Simulation summary

Calculations on Ca$_{2}$LaNbO$_{6}$ in P4/mmm, no. 123 with BLYP yield a ΔH$_{f}$ of -2.77 eV per atom. With LDA, we obtain for CuCrTe$_{2}$ in P$\bar{4}$m2, no. 115 (+1% [100] uniaxial strain) a mean density of states in a window of roughly ±0.2 eV centred on E$_{F}$ of 0.481 states/eV per atom, an electron spin polarization in an energy window around E$_{F}$ of 99.74 % and a largest local magnetic moment (spin contribution) of 3.531 Bohr magnetons.